First-principles data

[LDA on r2SCAN+rVV10 geometries] ferroelectric o-phase (Pca21) Hf₀.₅Zr₀.₅O₂ (001) layer between two grounded W (110) contacts, 8 cation planes thick, ordered alloy, bcc W strained to fit the film, abrupt single-domain model, polarization counted from cubic fluorite, with 1/6 O removed for each outermost cation at its top interface, at the bottom electrode (remark: the same calculation in r2SCAN+rVV10 missed its lab check; includes any change in the interface's bonding): change in electron Schottky barrier height on polarization reversal (P away from minus toward the electrode) = -0.25 eV
[transition-state theory on HSE06-D3(BJ)//r2SCAN+rVV10] H-terminated Si₀.₅Ge₀.₅(100)-(2×1) (one H per dimer atom), reaction Ge-H* + Si2H6 → Ge-SiH2(SiH3)* + H2, 1.22 nm² supercell, gas pressure 10 Pa (remark: r2SCAN+rVV10 missed its lab check on sticking probabilities; one random arrangement of the alloy): base-10 logarithm of the per-site net rate in s⁻¹ at 150 °C, assuming no competing reactions = -16.5, base-10 logarithm of the per-site net rate in s⁻¹ at 250 °C, assuming no competing reactions = -13.2, base-10 logarithm of the per-site net rate in s⁻¹ at 350 °C, assuming no competing reactions = -10.9, base-10 logarithm of the per-site net rate in s⁻¹ at 450 °C, assuming no competing reactions = -9.3